DFT results

At the ωB97X-D3(BJ) level, the reactant complex of the gas-phase oxidative addition Cu(hfac) + NH3 → CuH(hfac)(NH2) (singlet; hfac: hexafluoroacetylacetonate) shows a nitrogen–hydrogen distance for the bond that the reaction cleaves of 1.02 Å, a Mayer bond order of the reaction's scissile N–H bond of 0.97, a separation of the copper and nitrogen atoms between which the reaction forms a bond of 1.97 Å, a MBO(Cu–N) for the bond formed during the reaction of 0.51, a separation of the copper and hydrogen atoms between which the reaction forms a bond of 2.45 Å and a MBO(Cu–H) for the bond formed during the reaction of 0.00.